DFT results

surface-fluorinated (-111)-oriented monoclinic HfO2 (fluorine areal density 18.3 nm⁻²), F atom (bonded to Si; one of 3 alike) of intact adsorbed SiF4, at a coverage of 0.76/nm² / HSE06 ΔSCF on r²SCAN+rVV10 geometries (remark: its lab check passed, but had no case like this; the surface is metastable, as it has a lower form) / core-level F 1s binding energy (from the vacuum level of the adsorbate-free surface, calibrated to one measured line) 694.16 eV
hydroxylated wurtzite ZnO(10-10) slab with surface densities of 3.0 terminal OH, 3.0 bridging OH and 3.0 H2O per nm², F atom (in F5W; bonded to W; accepting an H bond from O; one of 4 alike) of the adsorbed product of the step O-H* + WF6 → O-WF5* + HF, at a coverage of 0.75/nm² / r²SCAN ΔSCF on r²SCAN+rVV10 geometries (remark: its lab check passed, but had no case like this; the product may have lower forms; less sure, as electrons probably drifted into a level that the hole pulls down) / core-level F 1s binding energy (from the vacuum level of the adsorbate-free surface, calibrated to one measured line) 690.71 eV